Simulation summary

amorphous InGaZnO4, O atom (bonded to 1 In, 1 Ga and 1 Zn; 3.92 Å from the defect) at interstitial H (charge -1; as H on metal; nearest metals Ga at 1.6 Å, Zn at 2.9 Å, Ga at 3.2 Å, In at 3.2 Å and Ga at 3.3 Å) by HSE06 on r²SCAN geometries (remark: such values missed their lab check; a learned potential made the glass; usually not the lowest form at this charge) -> quadrupole coupling C_Q of ¹⁷O 5.32 MHz